Q: What does r2SCAN+rVV10 give for RbRh4As4 [I4/m]?
A: The magnetization M is 0.00 Bohr magnetons per atom.

Q: What does r2SCAN+rVV10 give for Lu2SnTe4 [P4122, tetragonal]?
A: The magnetization M is 0.00 Bohr magnetons per atom.

Q: What does DFT (r2SCAN) give for Li3Ag2F12 [Cmm2, orthorhombic]?
A: The magnetization M is 0.00 Bohr magnetons per atom.

Q: What does DFT-PBE give for CoFeTi2O6 [R3, rhombohedral]?
A: The magnetization M is 0.00 Bohr magnetons per atom.